Relaxed structures from a DFT study of Mn on Al's site in LaAlO3 (R-3c)

They can include metastable forms and reference structures, such as a clean host or a free molecule. Learned potentials proposed many of the starting structures, and made any amorphous part.

A periodic cell (Al31La32MnO96, charge +1, net moment 3 μB), relaxed in HSE06:
160
Lattice="0 0 -13.0697 0 -12.3752 4.3566 -10.7172 6.1876 4.3566" pbc="T T T"
O -1.427 -0.619 -11.978
O -1.247 -7.119 -9.801
La -2.671 -4.638 -9.796
O -0.175 -4.642 -9.797
O -1.253 -2.172 -9.805
La -5.355 0.003 -9.799
O -2.847 0 -9.801
La -0.034 -0.013 -9.812
Al 0.001 -12.374 -8.71
Al 0 -3.092 -8.713
Al -2.678 1.547 -8.713
O -1.438 -8.666 -7.624
La -5.358 -6.188 -7.618
O -2.498 -6.187 -7.623
La -0.001 -6.183 -7.627
O -4.11 -4.024 -7.628
O -1.427 -3.708 -7.621
La -8.038 -1.544 -7.618
O -5.184 -1.549 -7.625
La -2.686 -1.549 -7.62
O -6.791 0.616 -7.622
O -1.424 0.62 -7.62
O -4.109 0.926 -7.629
O -7.854 3.091 -7.627
La -5.354 3.088 -7.63
O -9.464 5.262 -7.616
Al -0.02 -9.273 -6.549
Al -2.68 -4.64 -6.535
Al -5.359 0 -6.535
Al -0.017 -0.012 -6.521
Al -8.036 4.621 -6.549
O -3.924 -9.902 -5.452
La -5.357 -3.093 -5.451
O -1.236 -10.208 -5.437
O -5.539 -7.736 -5.438
La -2.685 -7.73 -5.45
O -0.174 -7.741 -5.447
O -9.287 -5.566 -5.442
O -3.933 -5.568 -5.445
O -6.611 -5.26 -5.445
O -1.252 -5.262 -5.443
O -8.214 -3.096 -5.442
O -2.862 -3.095 -5.445
La -0.003 -3.102 -5.44
O -6.606 -0.929 -5.438
O -1.249 -0.936 -5.442
O -9.286 -0.622 -5.448
O -3.927 -0.615 -5.449
La -8.039 1.541 -5.45
La -2.684 1.549 -5.442
O -5.538 1.552 -5.449
O -9.284 3.719 -5.446
Al -5.361 -6.186 -4.354
Al 0 -6.188 -4.356
Al -8.039 -1.548 -4.354
Al -2.68 -1.546 -4.356
O -2.51 -9.281 -3.267
La -0.029 -9.258 -3.258
O -4.111 -7.11 -3.262
O -6.793 -6.798 -3.255
O -1.426 -6.814 -3.269
O -10.533 -4.639 -3.255
La -8.039 -4.64 -3.297
O -5.185 -4.635 -3.262
La -2.676 -4.642 -3.271
O -6.793 -2.481 -3.252
O -1.433 -2.478 -3.264
O -9.471 -2.169 -3.262
O -4.111 -2.156 -3.271
O -7.865 -0.002 -3.265
La -5.357 0.009 -3.273
O -2.498 0.002 -3.268
La -0.003 0 -3.262
O -9.463 2.176 -3.266
O -4.108 2.169 -3.27
O -6.785 2.47 -3.267
La -8.044 4.605 -3.258
O -10.535 4.655 -3.275
Al -2.68 -7.734 -2.178
Al -5.343 -3.081 -2.192
Al -0.001 -3.093 -2.178
Al -8.039 1.547 -2.178
Al -2.68 1.548 -2.178
O -0.175 -10.832 -1.094
O -3.934 -8.653 -1.087
O -1.249 -8.358 -1.094
O -6.617 -8.342 -1.084
O -8.245 -6.167 -1.076
La -5.331 -6.21 -1.099
O -2.85 -6.187 -1.089
La -0.006 -6.181 -1.083
O -6.612 -4.058 -1.076
O -1.251 -4.019 -1.084
O -9.254 -3.698 -1.079
O -3.936 -3.713 -1.093
O -5.542 -1.56 -1.081
La -8.033 -1.51 -1.099
La -2.673 -1.544 -1.093
O -0.176 -1.544 -1.088
O -9.292 0.625 -1.089
O -3.933 0.615 -1.092
O -6.614 0.919 -1.09
O -8.212 3.097 -1.092
La -5.359 3.09 -1.086
Al -5.36 -9.279 0
Al 0.001 -9.282 -0.003
Mn -8.039 -4.64 0
Al -2.682 -4.64 0
Al -5.36 -0.001 0
O -1.427 -9.899 1.088
O -5.186 -7.727 1.09
La -2.675 -7.738 1.093
O -6.823 -5.582 1.079
O -1.436 -5.566 1.095
O -4.124 -5.26 1.081
O -9.465 -5.222 1.076
O -7.832 -3.114 1.076
La -5.326 -3.08 1.099
O -2.513 -3.092 1.088
La -0.004 -3.096 1.086
O -9.46 -0.938 1.084
O -4.107 -0.92 1.092
O -6.793 -0.624 1.09
O -10.539 1.543 1.093
O -5.185 1.549 1.084
La -2.689 1.546 1.083
La -8.038 1.554 1.093
O -6.791 3.717 1.091
O -9.471 4.024 1.082
Al -5.34 -6.195 2.192
Al 0 -6.187 2.179
Al -8.041 -1.526 2.192
Al -2.68 -1.546 2.178
Al -5.36 3.095 2.178
O -1.25 -11.444 3.272
O -2.862 -9.281 3.267
La -0.002 -9.279 3.262
O -6.607 -7.111 3.263
O -9.284 -6.8 3.252
O -3.922 -6.802 3.268
La -8.038 -4.64 3.297
O -5.545 -4.641 3.255
O -9.284 -2.482 3.255
O -3.933 -2.473 3.265
O -6.614 -2.167 3.259
O -8.223 0.004 3.271
O -6.606 2.162 3.267
O -9.286 2.479 3.265
La -8.039 4.639 3.262
Al -8.039 -7.732 4.354
Al -2.68 -7.734 4.357
Al -5.361 -3.094 4.354
Al -8.039 1.547 4.357
O -4.113 -8.349 5.445
O -7.863 -6.185 5.442
O -9.466 -4.02 5.445
O -6.79 -3.714 5.442
O -10.538 -1.544 5.438
O -9.471 0.933 5.446
Al -8.039 -4.64 6.535

A periodic cell (Al31La32MnO96, net moment 4 μB), relaxed in HSE06:
160
Lattice="0 0 -13.0697 0 -12.3752 4.3566 -10.7172 6.1876 4.3566" pbc="T T T"
La -2.679 -4.635 -9.798
O -0.202 -4.637 -9.812
O -3.937 -2.457 -9.8
O -1.26 -2.152 -9.784
La -5.353 0.011 -9.797
O -2.862 0.016 -9.824
La -0.017 -0.002 -9.821
Al -5.354 -3.086 -8.702
O -1.437 -8.689 -7.657
O -1.409 0.608 -7.651
O -9.466 5.209 -7.689
La -5.359 -6.188 -7.621
O -2.482 -6.2 -7.593
La -0.002 -6.179 -7.629
O -4.095 -4.041 -7.648
O -6.776 -3.725 -7.616
O -1.417 -3.712 -7.616
O -5.151 -1.568 -7.579
La -8.039 -1.548 -7.619
La -2.676 -1.545 -7.622
O -6.777 0.59 -7.647
O -9.462 0.925 -7.622
O -4.093 0.915 -7.622
O -7.83 3.066 -7.607
La -5.352 3.089 -7.625
Al -0.025 -9.259 -6.555
Al -8.045 4.612 -6.556
Al -2.681 -4.632 -6.531
Al -5.353 -0.002 -6.529
Al -0.002 -0.003 -6.533
O -1.271 -10.189 -5.455
O -5.543 -7.719 -5.466
O -0.227 -7.683 -5.488
O -8.225 -3.081 -5.465
O -2.885 -3.067 -5.471
O -1.25 -0.919 -5.451
O -5.549 1.561 -5.473
O -9.303 3.684 -5.472
O -3.944 -9.886 -5.422
La -2.694 -7.727 -5.449
O -3.943 -5.549 -5.441
O -6.624 -5.247 -5.42
O -1.269 -5.215 -5.409
La -5.365 -3.095 -5.443
O -6.609 -0.921 -5.432
O -9.286 -0.597 -5.44
O -3.931 -0.588 -5.413
La -8.037 1.542 -5.449
Al -2.676 -10.825 -4.36
Al -5.364 -6.188 -4.352
Al -0.011 -6.174 -4.359
Al -8.045 -1.548 -4.355
Al -2.68 -1.546 -4.357
Al -10.714 3.094 -4.362
Al -5.349 3.082 -4.354
La -0.01 -9.258 -3.279
O -4.101 -7.129 -3.286
O -6.78 -6.829 -3.273
O -1.423 -6.815 -3.263
La -8.049 -4.655 -3.274
La -2.684 -4.643 -3.267
O -6.799 -2.5 -3.269
O -1.429 -2.504 -3.3
O -9.491 -2.157 -3.302
O -4.11 -2.173 -3.262
La -5.362 -0.001 -3.267
O -4.091 2.123 -3.304
O -9.455 2.158 -3.289
O -6.773 2.452 -3.265
O -10.512 4.642 -3.265
La -8.026 4.619 -3.272
O -2.49 -9.293 -3.249
O -10.529 -4.664 -3.25
O -5.18 -4.655 -3.238
O -7.857 -0.016 -3.244
O -2.475 -0.025 -3.242
Al -2.68 -7.734 -2.178
Al -5.358 -3.09 -2.18
Al -0.007 -3.09 -2.184
Al -8.039 1.548 -2.178
Al -2.679 1.54 -2.183
O -8.285 -6.243 -1.173
La -2.675 -10.824 -1.09
O -0.18 -10.812 -1.118
O -3.936 -8.652 -1.093
O -6.614 -8.342 -1.059
O -1.259 -8.338 -1.071
La -5.35 -6.209 -1.078
O -2.87 -6.175 -1.107
La -0.008 -6.182 -1.088
O -6.618 -4.042 -1.084
O -1.267 -4.007 -1.091
O -3.951 -3.7 -1.063
O -9.348 -3.603 -1.107
La -8.051 -1.524 -1.085
O -5.565 -1.546 -1.092
La -2.684 -1.547 -1.092
O -0.209 -1.524 -1.135
O -9.304 0.644 -1.091
O -3.943 0.62 -1.097
O -6.623 0.937 -1.068
La -10.715 3.096 -1.089
O -8.22 3.112 -1.113
La -5.358 3.087 -1.084
Mn -8.039 -4.64 0
Al -2.683 -4.642 0.003
Al -5.363 0.002 0.005
Al -0.006 -0.006 -0.012
O -1.417 -9.918 1.084
O -5.133 -7.784 1.131
La -2.666 -7.74 1.093
O -6.729 -5.677 1.107
O -1.416 -5.581 1.066
O -4.089 -5.278 1.098
O -9.459 -5.238 1.083
La -5.343 -3.09 1.108
O -2.498 -3.108 1.111
La -0.007 -3.103 1.084
O -9.463 -0.938 1.058
O -4.099 -0.94 1.07
O -6.774 -0.589 1.116
O -1.423 -0.635 1.087
O -10.528 1.535 1.116
O -5.158 1.545 1.099
La -2.681 1.543 1.085
La -8.041 1.554 1.092
O -6.791 3.693 1.083
O -9.468 4.016 1.076
O -7.792 -3.037 1.173
Al -5.335 -6.208 2.198
Al 0 -6.187 2.178
Al -8.032 -1.516 2.2
Al -2.68 -1.546 2.178
Al -5.36 3.095 2.178
O -2.878 -9.267 3.236
O -5.548 -4.616 3.25
O -1.265 -11.426 3.291
La -0.001 -9.279 3.264
O -6.586 -7.122 3.301
O -1.254 -7.11 3.267
O -9.278 -6.779 3.269
O -3.923 -6.779 3.301
La -8.028 -4.624 3.274
O -9.297 -2.45 3.273
O -6.611 -2.114 3.332
O -8.247 0.029 3.25
O -6.615 2.171 3.265
O -9.3 2.506 3.29
Al -8.032 -7.732 4.355
Al -2.68 -7.734 4.356
Al -10.713 -3.091 4.352
Al -8.039 1.548 4.356
O -4.106 -8.357 5.446
La -10.712 -6.185 5.443
O -9.453 -4.033 5.42
O -7.852 -6.199 5.465
O -10.534 -1.56 5.466
Al -8.039 -4.64 6.535
La -8.038 -7.732 7.618
O -9.301 -5.554 7.616

A periodic cell (Al31La32MnO96, net moment 4 μB), relaxed in HSE06:
160
Lattice="0 0 -13.0697 0 -12.3752 4.3566 -10.7172 6.1876 4.3566" pbc="T T T"
O -1.401 -0.624 -11.95
O -0.228 -4.671 -9.778
O -1.28 -2.181 -9.777
La -5.349 0.013 -9.794
O -2.868 -0.002 -9.797
La -0.013 -0.02 -9.816
Al -5.358 -3.083 -8.703
Al -0.002 -3.109 -8.72
O -1.405 -8.67 -7.655
O -4.082 -4.031 -7.663
O -6.757 0.609 -7.655
O -9.45 5.206 -7.713
La -2.672 -10.831 -7.626
O -4.079 -8.332 -7.586
O -2.464 -6.183 -7.63
O -6.761 -3.71 -7.585
O -1.402 -3.699 -7.581
O -5.133 -1.554 -7.596
La -8.037 -1.544 -7.614
La -2.673 -1.546 -7.621
O -1.404 0.618 -7.647
O -9.445 0.937 -7.578
O -4.078 0.931 -7.591
O -7.813 3.078 -7.642
Al -8.049 4.593 -6.567
Al -0.008 -9.277 -6.54
Al -2.68 -4.64 -6.536
Al -5.351 -0.004 -6.529
Al -0.008 -0.004 -6.529
O -1.266 -10.213 -5.475
O -3.956 -5.577 -5.485
O -6.633 -0.934 -5.469
O -1.271 -0.942 -5.484
O -9.328 3.636 -5.516
O -3.948 -9.903 -5.418
O -5.556 -7.741 -5.445
La -2.684 -7.733 -5.448
O -0.206 -7.731 -5.44
O -6.636 -5.268 -5.419
O -1.279 -5.256 -5.412
O -8.236 -3.102 -5.434
La -5.366 -3.096 -5.444
O -2.896 -3.096 -5.443
La -0.001 -3.098 -5.446
O -9.315 -0.629 -5.413
O -3.947 -0.611 -5.405
La -8.037 1.528 -5.448
O -5.555 1.536 -5.441
La -2.682 1.547 -5.443
Al -2.669 -10.828 -4.355
Al -5.358 -6.193 -4.362
Al -0.003 -6.179 -4.353
Al -2.68 -1.547 -4.356
Al -5.357 3.085 -4.36
Al -8.039 -1.554 -4.346
La -5.348 -9.286 -3.271
O -2.473 -9.277 -3.271
La -0.002 -9.256 -3.257
O -4.081 -7.115 -3.298
O -10.5 -4.655 -3.258
La -8.031 -4.661 -3.274
O -5.153 -4.638 -3.28
La -2.677 -4.641 -3.269
O -6.766 -2.479 -3.286
O -1.413 -2.483 -3.307
La -10.712 -0.001 -3.267
O -7.84 -0.001 -3.265
La -5.358 0.004 -3.266
O -2.463 0.002 -3.269
O -9.441 2.167 -3.295
O -4.08 2.162 -3.301
La -8.036 4.619 -3.288
O -10.501 4.651 -3.294
O -6.757 -6.817 -3.247
O -1.404 -6.802 -3.23
O -9.449 -2.164 -3.233
O -4.088 -2.151 -3.229
O -6.76 2.471 -3.236
Al -2.68 -7.735 -2.178
Al -5.352 -3.09 -2.184
Al -0.008 -3.09 -2.184
Al -8.038 1.547 -2.178
Al -2.679 1.546 -2.177
O -8.311 -6.314 -1.159
O -0.206 -10.831 -1.076
O -3.955 -8.667 -1.126
O -6.631 -8.379 -1.068
O -1.278 -8.354 -1.058
La -5.358 -6.213 -1.099
O -2.887 -6.192 -1.085
La -0.012 -6.183 -1.085
O -6.615 -4.056 -1.145
O -1.282 -4.025 -1.121
O -9.313 -3.676 -1.058
O -3.956 -3.712 -1.066
O -5.576 -1.557 -1.062
La -8.04 -1.525 -1.068
La -2.686 -1.547 -1.092
O -0.227 -1.54 -1.117
O -9.316 0.623 -1.12
O -3.957 0.605 -1.132
O -6.635 0.927 -1.061
O -8.237 3.095 -1.091
La -5.365 3.095 -1.089
Al -0.002 -9.276 0.006
Mn -8.038 -4.641 0
Al -2.691 -4.641 -0.001
Al -5.357 0.015 0.008
Al -0.001 -0.011 -0.01
O -1.404 -9.892 1.129
O -5.153 -7.738 1.084
La -2.675 -7.736 1.092
O -6.764 -5.605 1.058
O -1.411 -5.566 1.062
O -4.094 -5.256 1.119
O -9.462 -5.226 1.145
La -5.346 -3.074 1.103
O -2.492 -3.092 1.085
La -0.01 -3.107 1.081
O -9.446 -0.903 1.068
O -4.079 -0.913 1.064
O -10.522 1.558 1.085
La -8.039 1.565 1.092
O -5.131 1.577 1.066
O -6.762 3.723 1.057
O -9.444 4.027 1.113
O -7.766 -2.968 1.159
O -6.748 -0.542 1.16
Al -5.352 -6.192 2.184
Al -0.007 -6.193 2.184
Al -8.028 -1.499 2.211
Al -2.68 -1.547 2.179
O -6.628 -7.118 3.234
O -1.281 -7.137 3.23
O -9.32 -2.465 3.248
O -3.958 -2.47 3.238
O -6.632 2.157 3.222
O -1.277 -11.438 3.307
O -2.896 -9.286 3.274
La 0 -9.283 3.269
O -9.311 -6.802 3.286
O -3.955 -6.799 3.299
La -8.046 -4.621 3.274
O -5.577 -4.626 3.258
La -2.687 -4.638 3.27
O -8.264 0.016 3.286
O -9.32 2.485 3.299
La -8.04 4.638 3.258
O -6.627 -2.112 3.357
Al -8.038 -7.727 4.346
Al -2.68 -7.735 4.357
Al -8.038 1.547 4.357
La -10.711 -6.186 5.445
O -7.841 -6.179 5.435
La -5.36 -6.186 5.445
O -9.44 -4.013 5.42
O -10.521 -1.54 5.446
Al -5.352 -9.276 6.529
Al -8.038 -4.641 6.535
O -9.316 -5.572 7.586

A periodic cell (Al31La32MnO96, charge -1, net moment 5 μB), relaxed in HSE06:
160
Lattice="0 0 -13.0697 0 -12.3752 4.3566 -10.7172 6.1876 4.3566" pbc="T T T"
O -0.206 -4.661 -9.786
La -2.682 -4.629 -9.803
O -3.928 -2.471 -9.799
O -1.252 -2.165 -9.805
La -5.35 0.005 -9.798
O -2.862 0.002 -9.806
La -0.001 0.002 -9.79
O -6.595 2.141 -9.8
Al -5.359 -3.087 -8.708
Al -0.004 -3.102 -8.717
Al -2.689 1.546 -8.709
O -9.476 5.205 -7.684
O -1.46 -8.688 -7.628
O -2.475 -6.188 -7.625
La -0.001 -6.177 -7.628
O -4.107 -4.031 -7.631
O -6.787 -3.715 -7.622
O -1.435 -3.704 -7.62
O -5.159 -1.556 -7.597
La -2.686 -1.555 -7.621
O -6.806 0.594 -7.62
O -1.501 0.595 -7.588
O -4.143 0.943 -7.642
O -7.824 3.084 -7.632
Al -0.029 -9.254 -6.561
Al -8.048 4.604 -6.56
Al -2.681 -4.64 -6.536
Al -5.36 0 -6.534
Al -0.038 -0.01 -6.51
O -3.924 -9.892 -5.454
O -0.234 -7.687 -5.479
O -3.925 -5.594 -5.471
O -6.609 -5.264 -5.453
O -9.266 -0.603 -5.476
O -5.544 1.547 -5.451
O -9.3 3.641 -5.478
O -1.254 -10.215 -5.433
La -8.037 -7.723 -5.447
O -5.544 -7.743 -5.436
La -2.69 -7.733 -5.449
O -1.253 -5.224 -5.432
La -10.709 -3.099 -5.447
O -8.21 -3.092 -5.45
La -5.369 -3.097 -5.447
O -2.888 -3.092 -5.447
O -1.24 -0.966 -5.437
O -6.596 -0.93 -5.434
O -3.913 -0.594 -5.448
La -8.033 1.538 -5.449
La -2.688 1.553 -5.441
Al -5.354 -6.184 -4.362
Al -0.007 -6.18 -4.36
Al -8.044 -1.543 -4.362
Al -2.68 -1.546 -4.357
Al -5.353 3.088 -4.353
La -5.352 -9.273 -3.267
O -2.504 -9.278 -3.268
La 0 -9.279 -3.28
O -4.107 -7.113 -3.267
O -6.781 -6.794 -3.27
O -1.433 -6.8 -3.265
O -10.536 -4.653 -3.268
O -5.131 -4.617 -3.33
La -2.672 -4.645 -3.272
O -6.805 -2.472 -3.265
O -1.447 -2.498 -3.265
O -9.515 -2.131 -3.333
O -4.12 -2.126 -3.277
O -7.865 0.003 -3.27
La -5.37 0.004 -3.267
O -2.472 0 -3.267
O -4.107 2.132 -3.281
O -9.473 2.164 -3.261
O -6.791 2.474 -3.27
O -10.538 4.634 -3.278
La -8.04 4.641 -3.28
La -8.039 -4.64 -3.235
Al -2.68 -7.734 -2.178
Al -5.322 -3.082 -2.204
Al 0 -3.092 -2.18
Al -8.039 1.548 -2.178
Al -2.679 1.548 -2.177
O -8.304 -6.307 -1.166
O -6.458 -4.039 -1.164
O -9.346 -3.575 -1.171
O -3.927 -8.667 -1.091
O -6.6 -8.354 -1.081
O -1.253 -8.354 -1.09
La -5.359 -6.188 -1.077
O -2.855 -6.189 -1.089
La -0.008 -6.194 -1.09
O -1.217 -4.035 -1.071
O -3.859 -3.687 -1.126
La -8.037 -1.545 -1.076
O -5.539 -1.539 -1.078
La -2.673 -1.537 -1.093
O -0.201 -1.536 -1.116
O -9.286 0.622 -1.087
O -3.924 0.612 -1.093
O -6.604 0.932 -1.096
La -10.708 3.091 -1.09
O -8.212 3.092 -1.087
La -5.359 3.085 -1.085
O -0.229 -10.85 -1.026
Al -0.005 -9.283 0.005
Mn -8.039 -4.64 0
Al -2.671 -4.638 -0.004
Al -5.356 0.01 0.004
Al -0.001 -0.005 -0.006
Al -8.034 4.639 0.005
O -1.435 -9.873 1.114
O -5.126 -7.78 1.122
La -2.67 -7.734 1.092
O -1.436 -5.575 1.098
O -4.106 -5.252 1.076
La -5.359 -3.094 1.077
O -2.498 -3.094 1.093
La -0.009 -3.097 1.085
O -9.477 -0.925 1.081
O -4.108 -0.927 1.091
O -1.432 -0.622 1.085
O -6.777 -0.545 1.121
O -10.533 1.548 1.095
La -2.678 1.537 1.09
La -8.044 1.558 1.092
O -5.154 1.569 1.073
O -6.811 3.698 1.119
O -9.481 4.025 1.077
O -6.731 -5.705 1.171
O -9.619 -5.241 1.164
O -7.773 -2.972 1.166
Al -5.331 -6.214 2.204
Al 0 -6.187 2.177
Al -8.029 -1.508 2.204
Al -2.68 -1.546 2.178
Al -5.36 3.095 2.179
La -8.038 -4.64 3.235
O -1.253 -11.436 3.274
O -2.885 -9.279 3.268
O -6.562 -7.149 3.332
O -1.235 -7.142 3.268
O -9.272 -6.808 3.265
O -3.9 -6.779 3.271
O -5.541 -4.626 3.268
O -9.296 -2.486 3.269
O -6.601 -2.109 3.327
O -8.253 0.012 3.275
O -9.271 2.502 3.263
Al -2.68 -7.734 4.356
Al -8.039 1.548 4.356
O -4.125 -8.325 5.445
La -10.708 -6.182 5.447
O -7.867 -6.188 5.449
La -5.368 -6.18 5.447
La -8.04 -1.557 5.446
O -10.533 -1.537 5.436
O -9.482 0.955 5.443
O -9.468 -4.016 5.453
Al -8.039 -4.64 6.535
O -9.29 -5.565 7.622

A periodic cell (Al31La32MnO96, charge +1, net moment 3 μB), relaxed in DD-r2SCAN (22.6% exact exchange):
160
Lattice="0 0 -13.0462 0 -12.3347 4.3487 -10.6821 6.1673 4.3487" pbc="T T T"
Al 0 0.001 -13.043
O -1.404 -0.65 -11.955
La -2.664 -4.625 -9.779
O -0.139 -4.626 -9.78
O -1.268 -2.196 -9.786
La -5.34 0.004 -9.78
O -2.803 -0.001 -9.782
La -0.033 -0.014 -9.794
Al 0 -3.082 -8.696
Al -2.67 1.542 -8.696
O -1.413 -8.604 -7.61
La -5.34 -6.169 -7.604
O -2.528 -6.166 -7.609
La -0.003 -6.163 -7.613
O -4.078 -3.978 -7.613
O -1.404 -3.729 -7.606
La -8.012 -1.538 -7.604
O -5.205 -1.544 -7.611
La -2.678 -1.544 -7.606
O -6.749 0.647 -7.608
O -1.4 0.65 -7.607
O -4.077 0.891 -7.612
O -7.867 3.081 -7.613
La -5.338 3.078 -7.614
O -9.415 5.277 -7.602
Al -0.02 -9.242 -6.536
Al -2.672 -4.625 -6.522
Al -5.342 0 -6.522
Al -0.018 -0.012 -6.508
Al -8.011 4.605 -6.536
O -1.252 -10.143 -5.429
O -3.932 -9.902 -5.439
O -5.485 -7.711 -5.429
La -2.677 -7.705 -5.438
O -0.137 -7.716 -5.435
O -9.276 -5.517 -5.432
O -3.939 -5.518 -5.434
O -6.609 -5.276 -5.433
O -1.267 -5.278 -5.433
O -8.151 -3.086 -5.431
La -5.34 -3.082 -5.44
O -2.815 -3.085 -5.434
La -0.004 -3.091 -5.43
O -6.605 -0.894 -5.429
O -1.266 -0.9 -5.433
O -9.276 -0.653 -5.435
O -3.935 -0.647 -5.437
La -8.014 1.535 -5.438
O -5.484 1.546 -5.437
La -2.676 1.543 -5.432
O -9.274 3.738 -5.436
Al -5.344 -6.166 -4.345
Al -0.001 -6.169 -4.348
Al -8.013 -1.543 -4.345
Al -2.672 -1.542 -4.348
Al -5.343 3.086 -4.348
O -2.536 -9.251 -3.26
La -0.029 -9.23 -3.25
O -4.079 -7.056 -3.256
O -1.403 -6.824 -3.261
La -8.013 -4.625 -3.291
O -5.206 -4.621 -3.255
La -2.668 -4.626 -3.264
O -1.409 -2.437 -3.258
O -9.42 -2.196 -3.255
O -4.078 -2.184 -3.263
O -7.876 -0.002 -3.258
La -5.339 0.008 -3.265
O -2.529 0.002 -3.261
La -0.004 -0.001 -3.255
O -9.415 2.199 -3.26
O -4.077 2.194 -3.262
O -6.746 2.431 -3.26
O -10.537 4.638 -3.267
La -8.017 4.591 -3.25
O -6.753 -6.809 -3.249
O -10.536 -4.625 -3.249
O -6.752 -2.441 -3.247
Al -2.672 -7.709 -2.173
Al -5.326 -3.072 -2.187
Al -0.001 -3.083 -2.173
Al -8.013 1.542 -2.173
Al -2.671 1.542 -2.173
O -0.138 -10.797 -1.091
O -3.94 -8.595 -1.085
O -1.265 -8.362 -1.09
O -6.614 -8.348 -1.082
La -5.314 -6.188 -1.096
O -2.808 -6.167 -1.086
La -0.006 -6.161 -1.081
O -8.177 -6.149 -1.073
O -6.612 -4.007 -1.074
O -1.267 -3.975 -1.083
O -9.249 -3.722 -1.075
O -3.944 -3.734 -1.088
O -5.489 -1.554 -1.08
La -8.009 -1.507 -1.096
La -2.665 -1.539 -1.089
O -0.139 -1.54 -1.085
O -3.94 0.645 -1.089
O -9.28 0.652 -1.086
O -6.611 0.885 -1.087
O -8.15 3.085 -1.088
La -5.341 3.08 -1.083
Al 0 -9.252 -0.001
Mn -8.013 -4.625 0.001
Al -2.674 -4.625 0.001
Al -5.344 -0.001 0.001
Al -8.013 4.627 -0.001
O -1.404 -9.9 1.088
O -5.207 -7.702 1.089
La -2.666 -7.713 1.091
O -6.778 -5.528 1.078
O -1.412 -5.517 1.093
O -4.091 -5.275 1.082
O -9.414 -5.243 1.076
O -7.849 -3.102 1.075
La -5.31 -3.069 1.098
O -2.541 -3.083 1.087
La -0.004 -3.087 1.085
O -9.412 -0.903 1.084
O -4.077 -0.888 1.09
O -6.752 -0.655 1.089
O -10.542 1.538 1.091
La -8.012 1.549 1.091
O -5.205 1.542 1.085
La -2.68 1.541 1.083
O -6.75 3.736 1.089
O -9.421 3.978 1.082
Al -5.324 -6.176 2.189
Al -0.001 -6.167 2.176
Al -8.015 -1.521 2.189
Al -2.672 -1.542 2.176
Al -5.343 3.084 2.175
O -9.274 -6.81 3.249
O -1.266 -11.44 3.267
O -2.815 -9.252 3.262
La -0.003 -9.249 3.257
O -6.606 -7.056 3.257
O -1.263 -7.063 3.263
O -3.93 -6.814 3.263
La -8.013 -4.625 3.294
O -5.49 -4.626 3.251
O -9.273 -2.442 3.251
O -3.94 -2.434 3.26
O -6.612 -2.193 3.255
O -8.159 0.003 3.266
O -6.605 2.188 3.261
O -9.277 2.437 3.261
La -8.013 4.623 3.257
Al -2.672 -7.709 4.35
Al -5.344 -3.084 4.347
Al -8.013 1.542 4.35
O -4.08 -8.355 5.437
O -7.875 -6.165 5.434
O -9.417 -3.975 5.435
O -6.75 -3.735 5.434
O -10.541 -1.54 5.431
O -9.421 0.896 5.438
Al -8.013 -4.625 6.524
